DFT results

K3GdF6 (space group P21/c) by PBE+D3 => mean atomic volume 19.2 Å³ per atom
monoclinic KPb2Cl5 (potassium lead chloride) (space group P2_1/c, monoclinic) by r2SCAN+rVV10 (remark: it relaxed far from the starting structure; the highest polar mode's) => zone-center TO phonon frequency 220 cm-1